First-principles data

amorphous In-Ga-Zn oxide (In:Ga:Zn = 5:1:3), H atom (of a hydroxyl; nearest O at 1.007 and 1.57 Å; its O has Zn at 1.91 Å (which has 4 O), Zn at 1.97 Å (4 O), Zn at 2.12 Å (5 O)) at interstitial H (charge -1; as a hydroxyl; nearest metals Zn at 2.5 Å, Zn at 2.6 Å, Zn at 2.6 Å, In at 2.9 Å and In at 2.9 Å) | HSE06 on r²SCAN geometries (remark: such values missed their lab check, which had only other elements; a learned potential made the glass; metals trap two of the electrons, and in HSE06 such forms are almost never as stable as charge +1; includes a lasting rearrangement of the glass) | quadrupole coupling C_Q of ²H 0.174 MHz | field-gradient asymmetry η 0.02